Simulation summary

[r2SCAN meta-GGA] tricalcium magnesium disilicate (1 0 0) surface [P21/c]: ionization potential = 6.50 eV
[r2SCAN+rVV10] TlCuTe (0 0 1) surface [P4/nmm]: ionization potential = 3.24 eV
[r2SCAN+rVV10] HfTe4 [P21/m], (001) surface: ionization potential = 4.63 eV
[r2SCAN+rVV10] ullmannite-type IrSbS (1 0 0) surface: ionization potential = 5.15 eV
[r2SCAN meta-GGA] SmCuS2 (1 0 2) surface [P21/c] (remark: 4f levels left out): ionization potential = 4.71 eV
[r2SCAN+rVV10] AuO (1 0 0) surface [C2/m]: ionization potential = 5.48 eV
[r2SCAN meta-GGA] Al27P26N (1 1 0) surface [F-43m]: ionization potential = 5.95 eV
[r2SCAN meta-GGA] Gd3InO6 [R-3], (21-34) surface: ionization potential = 4.67 eV
[r2SCAN meta-GGA] Li2CdSiS4 [Pmn21], (010) surface: ionization potential = 6.16 eV
[r2SCAN meta-GGA] Ag2ZnGeTeS3 [Cm], (010) surface: ionization potential = 5.91 eV
[r2SCAN meta-GGA] Na(O2)2 (1 0 2) surface [P2/m]: ionization potential = 5.01 eV
[r2SCAN meta-GGA] Ca4TiN4 (-1 1 3) surface [P-1]: ionization potential = 2.87 eV